First-principles data

| compound | system | theory | remark | result |
|---|---|---|---|---|
| non-crystalline SiO2-Al2O3-CaO (molar ratio 82:12.4:5.6) | - | r2SCAN+rVV10 | a learned potential made the glass | harmonic cV at 100 K 0.265 J g⁻¹ K⁻¹; harmonic cV at 150 K 0.419 J g⁻¹ K⁻¹; harmonic cV at 200 K 0.548 J g⁻¹ K⁻¹; harmonic cV at 250 K 0.655 J g⁻¹ K⁻¹; harmonic cV at 300 K 0.745 J g⁻¹ K⁻¹; harmonic cV at 400 K 0.880 J g⁻¹ K⁻¹ |
| non-crystalline B2O3-Al2O3-SiO2 (molar ratio 34.4:25.6:40) | - | r2SCAN+rVV10 | a learned potential made the glass; the cells have voids | harmonic cV at 500 K 1.08 J g⁻¹ K⁻¹; harmonic cV at 600 K 1.15 J g⁻¹ K⁻¹ |
| non-crystalline Ga40O60 | substitutional Te on the Ga site, averaged over sites | HSE | this method missed its lab check; a learned potential made the glass; only 2 of 6 sites gave a value | Et − EV, vertical transition +3 → +2 3.19 eV; energy separation from the vertical +3 → +2 level up to the conduction band edge 0.57 eV |
| non-crystalline ZnO-In2O3-SnO2-Ga2O3 (molar ratio 48.5:17:30.3:4.2) | - | r2SCAN+rVV10 | a learned potential made the glass; this method failed its lab check; its conductivities tend to be low | Allen–Feldman thermal conductivity κAF at 300 K 0.763 W/mK; thermal diffusivity D at T = 300 K 0.301 mm²/s |
| amorphous Zn70Si30 oxide | - | r2SCAN+rVV10 | a learned potential made the glass | ρ 4.35 g cm⁻³ |
| non-crystalline Al2O3-SiO2-MgO (molar ratio 39.9:35:25.2) | - | r2SCAN with HSE06's shift | a learned potential made the glass | calculated band gap energy by the Tauc method 5.745 eV; refractive index at 633 nm 1.620 |
| amorphous Ni50Si32Co18 | - | r²SCAN | a learned potential made the glass | ρ 7.408 g cm⁻³; CN_avg 11.897; average distance between bonded atoms 2.478 angstrom; per-atom formation energy -0.317 eV/atom |
| non-crystalline B0.49N0.21H0.3 (2.651 g/cc) | - | r2SCAN+rVV10 | a learned potential made the glass; the glass is under strong stress; this method failed its lab check; its conductivities tend to be low | Allen–Feldman thermal conductivity κAF at 300 K 1.78 W/mK; thermal diffusivity D at T = 300 K 0.707 mm²/s |
| non-crystalline HfO2-SiO2-BaO-Al2O3 (molar ratio 69.1:14.4:13.4:3.1) | - | r2SCAN+rVV10 | a learned potential made the glass | mean Z*_Al 2.89 e; mean Z*_Ba 2.82 e; mean Z*_Hf 4.75 e; mean Z*_O -2.28 e; mean Z*_Si 3.44 e |
| amorphous Ta93Hf7 oxide | - | r²SCAN | a learned potential made the glass | low-frequency dielectric constant 20.209 |
| amorphous As19Ge9S72 | - | r2SCAN+rVV10 | a learned potential made the glass; this method failed its lab check; its conductivities tend to be low | κAF at 100 K 0.145 W/mK; κAF at 150 K 0.159 W/mK; κAF at 200 K 0.166 W/mK; κAF at 250 K 0.169 W/mK; κAF at 400 K 0.174 W/mK; κAF at 500 K 0.175 W/mK |
| non-crystalline Sn0.56Zn0.44O1.56 | - | r2SCAN with HSE06's shift | a learned potential made the glass | refractive index at 633 nm 2.084 |
| amorphous As50Se50 | - | r2SCAN with HSE06's shift | a learned potential made the glass; this method failed a lab check: Tauc gap, between like materials | calculated band gap energy by the Tauc method 1.286 eV |
| amorphous Sn60In40 oxide | - | r2SCAN+rVV10 | a learned potential made the glass; this method failed its lab check; its conductivities tend to be low | κAF at 100 K 0.431 W/mK; κAF at 150 K 0.571 W/mK; κAF at 200 K 0.669 W/mK; κAF at 250 K 0.738 W/mK; κAF at 400 K 0.846 W/mK; κAF at 500 K 0.879 W/mK |
| non-crystalline Sb35Se35Te30 | - | r2SCAN+rVV10 | a learned potential made the glass | harmonic cV at 100 K 0.186 J g⁻¹ K⁻¹; harmonic cV at 150 K 0.207 J g⁻¹ K⁻¹; harmonic cV at 200 K 0.216 J g⁻¹ K⁻¹; harmonic cV at 250 K 0.221 J g⁻¹ K⁻¹; harmonic cV at 300 K 0.224 J g⁻¹ K⁻¹; harmonic cV at 400 K 0.226 J g⁻¹ K⁻¹ |
| amorphous Si58H42 at 1.839 g/cm³ | - | r2SCAN+rVV10 | a learned potential made the glass | elastic modulus (E) 55.703 GPa; CN_avg 3.990; average distance between bonded atoms 2.339 angstrom; per-atom formation energy 0.169 eV/atom; pressure 1.378 GPa |
| non-crystalline Al0.55Si0.45O1.28N0.3 | - | a learned potential | - | ρ 2.747 g cm⁻³; total atomic number density 81.782 atoms/nm³; average cation coordination number 4.197 |
| non-crystalline Nb2O5-TiO2 (molar ratio 43.9:56.1) | - | r2SCAN+rVV10 | a learned potential made the glass; this method failed its lab check; its conductivities tend to be low | κAF at 100 K 0.445 W/mK; κAF at 150 K 0.621 W/mK; κAF at 200 K 0.747 W/mK; κAF at 250 K 0.838 W/mK; κAF at 400 K 0.992 W/mK; κAF at 500 K 1.04 W/mK |
| amorphous Si53Al40Zr7 oxide | - | r2SCAN+rVV10 | a learned potential made the glass; this method failed its lab check; its conductivities tend to be low | κAF at 600 K 1.12 W/mK |
| non-crystalline Hf33.33O66.67 | substitutional Se on the Hf site | HSE | this method missed its lab check; a learned potential made the glass; only 2 of 5 sites gave a value | standard deviation of the vertical +1 → +2 trap level above the valence band edge, taken over sites 0.45 eV; standard deviation of the vertical 0 → -1 trap level above the valence band edge, taken over sites 0.11 eV |
| non-crystalline C (3.4 g/cc) | - | r2SCAN+rVV10 | a learned potential made the glass; the glass is under strong stress | Cahill-Pohl lower limit to the thermal conductivity at 300 K 1.8 W/mK; high-temperature limit of the Cahill-Pohl minimum thermal conductivity 6.7 W/mK; P-wave velocity VP 17.0 km/s; vT 11.1 km/s |
| non-crystalline In2O3-HfO2-SiO2 (molar ratio 41.8:34:24.1) | - | r2SCAN+rVV10 | a learned potential made the glass | harmonic cV at 500 K 0.418 J g⁻¹ K⁻¹; harmonic cV at 600 K 0.433 J g⁻¹ K⁻¹ |
| amorphous Hf53Ti19Ta18Zr10 oxide | - | r²SCAN | a learned potential made the glass | low-frequency dielectric constant 19.297 |
| non-crystalline Ge38Se34As28 | - | r2SCAN+rVV10 | a learned potential made the glass | ρ 4.800 g cm⁻³; elastic modulus (E) 33.446 GPa; CN_avg 3.047; average distance between bonded atoms 2.459 angstrom; per-atom formation energy -0.041 eV/atom |
| amorphous Hf60Mg23Ti12Si5 oxide | - | r2SCAN+rVV10 | a learned potential made the glass | ρ 7.44 g cm⁻³ |
| non-crystalline As40Se35Ge25 | - | r2SCAN+rVV10 | a learned potential made the glass; this method failed its lab check; its conductivities tend to be low | Allen–Feldman thermal conductivity κAF at 300 K 0.175 W/mK; thermal diffusivity D at T = 300 K 0.122 mm²/s |
| a-Ca70La10Zr20 | - | r²SCAN | a learned potential made the glass; the alloy has partly unmixed; some cells are partly ordered; this method failed its lab check | κ_tot at 100 K 2.13 W/mK; κ_tot at 150 K 3.06 W/mK; κ_tot at 200 K 3.98 W/mK; κ_tot at 250 K 4.89 W/mK; κ_tot at 400 K 7.61 W/mK; κ_tot at 500 K 9.40 W/mK |
| non-crystalline Se92As8 | - | r2SCAN+rVV10 | a learned potential made the glass | ρ 4.208 g cm⁻³; elastic modulus (E) 11.458 GPa; CN_avg 2.080; average distance between bonded atoms 2.371 angstrom; per-atom formation energy 0.068 eV/atom |
| non-crystalline HfO2-TiO2 (40 mol% TiO2, balance HfO2) | - | r2SCAN+rVV10 | a learned potential made the glass; this method failed its lab check; its conductivities tend to be low | Allen–Feldman thermal conductivity κAF at 300 K 0.886 W/mK; thermal diffusivity D at T = 300 K 0.343 mm²/s |
| non-crystalline SiO2-SrO-P2O5 (molar ratio 58.6:36.6:4.7) | - | r²SCAN | a learned potential made the glass | low-frequency dielectric constant 7.397 |
| amorphous In63Ge24Zn13 oxide | - | r²SCAN | a learned potential made the glass | low-frequency dielectric constant 14.837 |
| non-crystalline Ta2O5-Al2O3 (molar ratio 68:32) | - | r2SCAN+rVV10 | a learned potential made the glass | Cahill-Pohl lower limit to the thermal conductivity at 300 K 0.84 W/mK; high-temperature limit of the Cahill-Pohl minimum thermal conductivity 0.91 W/mK; P-wave velocity VP 4.30 km/s; vT 2.40 km/s |